r²SCAN gives Th2BiSb (space group P4/mmm) an electrical resistivity of a square nanowire 8 nm wide at 300 K (r2SCAN) of 38.2 μΩ-cm.
r²SCAN predicts that Nb2InC MAX phase (space group P63/mmc) has an electrical resistivity at 300 K of 24.2 μΩ-cm.
r²SCAN gives NaAsS2 (space group Pm) an ion-clamped dielectric constant (r²SCAN) of 8.31.
r²SCAN predicts that CeNiN (space group P42/mmc) has a density of 7.59 g/cm^3, an energy above the convex hull of competing phases of 159 meV/atom, an atomisation energy per atom of 5.45 eV per atom and a DOS at the Fermi level of 0.51 per eV per atom.
r²SCAN gives MgBe2V2O8 (space group P-3) a formation energy from the elements of -2.76 eV per atom.
r²SCAN gives Th2RhAu (space group P21/m) (wavelength: 633, thickness: 10) a CIELAB b* of 5, a CIELAB chroma of 5, a solar absorption efficiency of a flat surface of 39 %, a daylight transmittance at a film thickness of 10 nm of 29 %, a width of the hyperbolic energy window of 0.00 eV and a difference in reflectivity between polarization directions at a wavelength of 633 nm of 9 points.
optB86b-vdW predicts that NaNbBr3Cl5 (space group P1) has a density of 3.15 g/cm^3 and an energy above the convex hull of competing phases of 30 meV/atom.
r²SCAN predicts that Cs2LiTlF6 (space group Fm-3m) (remark: without LO-TO splitting) has a highest Γ-point phonon frequency of 431 cm⁻¹.
HSE predicts that alpha-BaZr(PO4)2 (space group C2/m) has a computed smallest direct gap of 6.21 eV.
r2SCAN+rVV10 predicts that KSnH3 (space group Cm) has a mean atomic volume of 19.7 Å^3/atom.
r²SCAN predicts that Be2Ga2O5 (space group P21) has a net spin moment of 0.00 μB/atom.
r²SCAN gives Th2N2BrF (space group R3m) a formation energy from the elements of -2.64 eV per atom.
r²SCAN predicts that LiP (space group P21/c) has a density of 2.01 g/cm^3, an energy above the convex hull of competing phases of -8 meV/atom and an atomisation energy per atom of 3.09 eV per atom. Experimentally, it has a density of 2.022 g/cm³ (LiAs type, single crystal, X-ray density, X-ray diffraction).
r²SCAN predicts that Y3MgN (space group Pm-3m) has an electrical resistivity of a square nanowire 8 nm wide at 300 K (r2SCAN) of 199.2 μΩ-cm.
r2SCAN+U predicts that La2CoGaO6 (space group R-3) has a density of 7.34 g/cm^3.
r²SCAN gives KPtSi (space group P4/nmm) a net spin moment of 0.00 μB/atom.
r²SCAN gives LiLuTe2 (space group P3m1) an ε_inf of 6.48.
the Bethe-Salpeter equation (on r2SCAN's bands) gives Hf2TiSiO8 (space group I-4m2) (gap: G0W0) a BSE binding energy of the lowest singlet exciton of 0.798 eV, a first bright exciton energy above S_1 of 0.000 meV, an energy of the first non-dark singlet exciton relative to the lowest singlet of 0.000 meV, a total oscillator strength of the lowest bright exciton of 1.01 per nm³, a lowest bright exciton oscillator strength for optimally polarised light of 3.0 per nm³ and an exciton singlet–triplet splitting of 262.7 meV.
GGA-PBEsol gives Ti2RuOs (space group Fm-3m) a ρ_ph(300 K) along the most conductive axis of 4.65 μΩ-cm, a resistivity anisotropy ρ_max/ρ_min of 1.00, a phonon-limited electrical resistivity at 77 K from the Ziman formula of 0.43 μΩ-cm, a phonon-limited (1/ρ)(dρ/dT) at T = 300 K of 0.40 % per K, an electron mean free time in the Drude model at 300 K of 50.0 fs and a ħω_p (PBEsol) of 4.59 eV.
r²SCAN predicts that stannite Cu2HgGeS4 (space group I-42m) has a density of 5.52 g/cm^3, an energy above the convex hull of competing phases of -1 meV/atom and an atomisation energy per atom of 3.37 eV per atom. Measurements on it find a density of 5.5339 g/cm³ (tetragonal, low-temperature modification, X-ray density).
r2SCAN+rVV10 gives BaCaF6 (space group P2/m) a net spin moment of 0.00 μB/atom.
r²SCAN predicts that HfF4 (space group P42/m) has an ε_inf of 2.61, a min. optical phonon freq. of 62 cm⁻¹, a highest zone-centre phonon wavenumber with the longitudinal-optical (LO) correction of 648 cm⁻¹, a maximum refractive index n over all polarization directions of 1.62 and a maximum principal value of the hafnium Born effective charge tensor of 5.36 e.
r²SCAN gives AuCl (space group I41/amd) an AMSET carrier mobility at an n-type doping level of 10¹⁹ cm⁻³ and T = 300 K of 228 cm2/V·s.
r2SCAN+rVV10 gives Ba2W3As3 (space group P-6m2) a formation energy from the elements of -0.65 eV per atom.
HSE gives KLi2As (space group Pmmn) a computed electronic band gap of 1.37 eV.
DD-r2SCANH with spin-orbit coupling gives LuAl(BO3)2 (space group R-3) a lowest direct band-to-band transition energy minus band gap in DD-r2SCANH of 0.14 eV.
derived from perturbation theory for the dielectric response (r2SCAN) gives PbSb2Te4 (space group R-3m) a maximum refractive index n over all polarization directions of 5.92 and a mean Born dynamical charge on Pb of 5.73 e.
r2SCAN+rVV10 predicts that Na3Cu4S4 (space group C2/m) has a density of 3.96 g/cm^3, an energy above the convex hull of competing phases of -28 meV/atom, an atomisation energy per atom of 3.68 eV per atom and a DOS at the Fermi level of 0.35 per eV per atom.
GGA-PBEsol gives Zr2Si2SbTe (space group P4mm) an electrical resistivity at 300 K of 21.4 μΩ-cm.
r2SCAN+rVV10 predicts that BeV2O6 (space group C2) has a formation energy from the elements of -2.54 eV per atom.
r2SCAN+rVV10, from the optical spectrum gives CaZnIn2 (space group I4/mcm) a conduction-electron plasma energy of 5.92 eV.
r²SCAN predicts that BaSmO(BO3) (space group P-6m2) has a mean atomic volume of 14.9 Å^3/atom.